Task: estimate the rev-vdW-DF2 result for TiCpNCl adsorbed on N/Ti-terminated TiN(100).
Answer: minimum bond length from adsorbed-species titanium to surface nitrogen 2.06 Å, shortest adsorbate-surface Ti-Ti bond length 2.78 Å, minimum bond length from adsorbed-species chlorine to surface titanium 2.54 Å, minimum bond length from adsorbed-species nitrogen to surface titanium 1.84 Å, largest Ti-C bond length inside the adsorbate 2.48 Å and largest C-C bond length inside the adsorbate 1.44 Å